First-principles data

## amorphous In-Ga-Zn-O (In:Ga:Zn = 2:3:1), Zn atom (bonded to 4 O; 2.84 Å from the defect) at interstitial H (charge +1; as a hydroxyl; nearest metals Ga at 2.5 Å, Ga at 2.6 Å, Ga at 2.6 Å, Zn at 2.7 Å and In at 2.8 Å)
HSE06 on r2SCAN geometries results
remark: such values missed their lab check; a learned potential made the glass
quadrupole coupling C_Q of ⁶⁷Zn: 18.3 MHz

## amorphous gallium zinc oxide with an atomic Ga:Zn ratio of 1:1, Zn atom (bonded to 5 O; 3.46 Å from the defect) at an O vacancy holding one H (charge -1; as H on metal; the missing O was bonded to 2 Ga and 1 Zn; nearest metals Zn at 1.7 Å, Ga at 1.7 Å, Ga at 2.1 Å, Zn at 3.4 Å and Ga at 3.5 Å)
HSE06 on r2SCAN geometries results
remark: such values missed their lab check; a learned potential made the glass; metals trap two of the electrons
quadrupole coupling C_Q of ⁶⁷Zn: 19.0 MHz

## amorphous indium zinc oxide with an atomic In:Zn ratio of 1:5, Zn atom (bonded to 4 O; 3.38 Å from the defect) at an O vacancy (charge 0; the missing O was bonded to 1 In and 3 Zn; nearest metals Zn at 1.3 Å, Zn at 1.5 Å, Zn at 2.1 Å, In at 2.6 Å and In at 3.4 Å)
LAK on r2SCAN geometries results
remark: such values missed their lab check; a learned potential made the glass; includes a lasting rearrangement of the glass
quadrupole coupling C_Q of ⁶⁷Zn: 13.8 MHz

## amorphous gallium zinc oxide with an atomic Ga:Zn ratio of 1:2, Zn atom (with a share of the trapped electrons; neighbours O at 1.95, 1.96 and 2.07 Å; nearest metal Zn at 2.45 Å; 1.98 Å from the defect) at an O vacancy holding one H (charge -1; as H on metal; the missing O was bonded to 1 Ga and 3 Zn; nearest metals Zn at 1.7 Å, Ga at 1.9 Å, Zn at 1.9 Å, Zn at 2.0 Å and Zn at 3.5 Å)
DFT (r2SCAN) results
remark: such values missed their lab check; a learned potential made the glass; it may ionize in a larger cell; metals trap two of the electrons, and in HSE06 such forms are almost never as stable as charge +1
quadrupole coupling C_Q of ⁶⁷Zn: 17.9 MHz
field-gradient asymmetry η: 0.41